First-principles data

## AlN(0001), with three F for every four top Al atoms, recoil ejection of AlF2 from the surface, kick along the outward normal to the group AlF2 as a whole with ligands that it shared with its neighbours, which has 3 Al-N and 2 F-Al bonds to the surface and whose Al lies 1.69 Å below the highest atom, 1.00 nm² cell at 0 K
r2SCAN molecular dynamics results
remark: not checked against measurements
outward E_kin of AlF2 after escape (estimate for 18.94 eV recoil): 1.09 eV
outward E_kin of AlF2 after escape (estimate for 19.72 eV recoil): 2.64 eV